Computed values

| crystal | space group | system | theory | remark | result |
|---|---|---|---|---|---|
| non-crystalline SiO2 with 4.1 surface OH groups per square nanometer | - | bis(cyclopentadienyl)ruthenium adsorbed on a full inhibitor layer of trimethoxy(propyl)silane (bound by Si(nPr)(OMe)3 + H* → SiC5H13O2* + CH4O; 2.8 per nm²), less one molecule per cell,, 1.45 nm² surface unit cell | rev-vdW-DF2//r2SCAN+rVV10 | not checked against measurements; one patch of a glass that a learned potential made; the slab has a lower form | adsorption energy of the intact molecule, negative when bound -0.66 eV |
| AlHF2* on Al/Ni-terminated NiAl(110) | - | - | rev-vdW-DF2 | - | ΔZPE of adsorption 0.03 eV; net Bader charge of the adsorbate -0.08 e; ΔΦ (after minus before adsorption) at one adsorbate per 0.94 nm² 0.53 eV; highest harmonic wavenumber of the adsorbate 1627 cm^-1 |
| gas-phase dissociative ionization e⁻ + HNsBu2 → CH3CH2CH(CH3)NH⁺ (rearranged) + CH3CHCH2CH3 + 2 e⁻ | - | parent molecule: di-sec-butylamine | r2SCAN-D4//ωB97X-D3(BJ) | - | thermodynamic threshold (T = 0 K) 7.81 eV |
| the reaction RuH2(PF3)2* → RuH(PF3)2* + H* on Al-terminated RuAl(100) | - | - | RPBE//rev-vdW-DF2 | this method puts whole depositions too far uphill | energy change of the surface reaction, each species adsorbed on its own 0.59 eV |
| pristine Ru(0001) surface | - | reaction HfCl4 → HfCl3* + Cl* (dissociative adsorption), surface cell area 1.01 nm² | r2SCAN+rVV10 | - | q_Bader of the reacting Ru atom at the TS -0.03 e; q_Bader of the reacting Hf atom at the TS 2.06 e; q_Bader of the reacting Cl atom at the TS -0.57 e |
| SiMe3F adsorbed on bare C54-TiSi2(001) | - | molecular adsorption, coverage 0.64 nm⁻² | optB88-vdW | the thin slab distorts; the surface is metastable, as it has a lower form; at best metastable, as a reacted form is lower in r2SCAN+rVV10 | shortest F(adsorbate)-Ti(surface) bond length 2.16 Å |
| reaction [CH3][N]1[Si]2[N]([CH3])[C]12[CH3]* → cyclo[C(CH3)(NCH3)N(CH3)Si]* on Ir(111) | - | - | optB88-vdW//rev-vdW-DF2 | not checked against measurements | energy change of the surface reaction, each species adsorbed on its own 0.62 eV |
| α-alumina | R-3c, No. 167 | Ru interstitial (Ru(i)), total spin moment of 1 μB in the -1 charge state and 0 μB in the -2 charge state | HISS | one charge is never the lowest (negative U); such values missed their lab check | vertical luminescence energy for conduction-band electron capture, initial defect charge -1 0.26 eV; vertical defect-to-conduction-band transition energy, initial charge -2 3.99 eV; vertical PL energy, valence band hole captured by the defect at q = -2 5.45 eV; E_abs for hole photoemission to the valence band from q = -1 (vertical) 9.18 eV |
| gaseous Bi(OMe)2⁺ | - | singlet, cation of: dimethoxobismuth | ωB97X-D3(BJ) | - | shortest distance from the central bismuth atom to a ligand oxygen atom 1.957 Å; longest Bi–O distance from the central atom to a ligand 1.976 Å; O–Bi–O interatomic angle 95 ° |
| gas-phase dissociative ionization e⁻ + IrMe2 → IrMe + CH3⁺ + 2 e⁻ | - | - | PBE0-D3(BJ)//ωB97X-D3(BJ) | not checked against measurements | thermodynamic threshold (T = 0 K) 12.68 eV |
| gaseous TaMeCl4⁻ | - | doublet, anion of: tetrachloro(methyl)tantalum | ωB97X-D3(BJ) | - | Hirshfeld charge q(Ta) 0.43 e; net Hirshfeld charge on the Me ligand -0.22 e; minimum Hirshfeld atomic charge q(Cl) -0.34 e; maximum Hirshfeld atomic charge q_max(Cl) -0.25 e; unpaired spin population on tantalum from Hirshfeld analysis 0.79; integrated Hirshfeld spin density on the methyl group 0.04 |
| antipolar orthorhombic (Pbca) HfO2 with Si on 12.5% of the cation sites | - | stress-free, one quasi-random Hf28Si4O64 cell | LDA | not checked against measurements | minimum pseudocubic lattice parameter 4.932 Å; bpc (apc ≤ bpc ≤ cpc) 4.999 Å; pseudocubic long-axis length 5.092 Å |
| cobalt disilicide | Fm-3m, No. 225 | fluorite structure, uniaxial tension along [111], all other stress components relaxed | r²SCAN | the structure may change to another form before the highest stress | tensile stress (true) at 9.4% extension 13.2 GPa; tensile stress (true) at 10% extension 13.1 GPa; tensile stress (true) at 12.5% extension 17.3 GPa; tensile stress (true) at 15% extension 21.9 GPa; tensile stress (true) at 17.5% extension 25.9 GPa; tensile stress (true) at 20% extension 29.5 GPa |
| isolated neutral Cl–Se atom pair | - | pair energy minus the sum of the isolated-atom energies, lowest state found | scalar-relativistic Hartree-Fock | not checked against measurements | interaction energy at a separation of 1.1 Å 71.00 eV; interaction energy at a separation of 1.2 Å 45.62 eV; interaction energy at a separation of 1.3 Å 28.56 eV; interaction energy at a separation of 1.4 Å 17.31 eV; interaction energy at a separation of 1.5 Å 9.993 eV; interaction energy at a separation of 1.6 Å 5.314 eV |
| amorphous InGaZnO4 | - | O atom (bonded to 2 In and 1 Zn; 2.89 Å from the defect) at an O vacancy (charge +2; the missing O was bonded to 1 In, 1 Ga and 2 Zn; nearest metals Zn at 1.9 Å, Ga at 2.1 Å, Zn at 2.5 Å, In at 3.0 Å and Ga at 3.1 Å) | LAK on r2SCAN geometries | such values missed their lab check; a learned potential made the glass | electric quadrupole coupling constant C_Q of the O-17 nucleus 4.36 MHz |
| Si_Sc substitution at the Σ5 (310)[001] STGB in Cu3Au-type Al3Sc | - | solute coverage of 0.95 nm⁻² | r²SCAN | - | shortest Si-Al contact 2.65 Å; shortest Si-Sc contact 2.68 Å; increase in normal expansion over the pure, solute-free grain boundary 0.10 Å |